Calculated properties

Si (space group #227), periodically ordered alloy containing 1 As_Si per 32 Si lattice sites, Si31As (I-43m), uncharged cell, pure shear stress on (111) along [11-2], other stresses zero by DFT-r2SCAN → interatomic distance of the most elongated Si-As neighbor pair at 0% applied shear strain 2.426 Å, interatomic distance of the most elongated Si-As neighbor pair at 1.4% applied shear strain 2.426 Å, interatomic distance of the most elongated Si-As neighbor pair at 3.5% applied shear strain 2.427 Å, interatomic distance of the most elongated Si-As neighbor pair at 7% applied shear strain 2.431 Å, interatomic distance of the most elongated Si-As neighbor pair at 10.5% applied shear strain 2.435 Å, interatomic distance of the most elongated Si-As neighbor pair at 14% applied shear strain 2.442 Å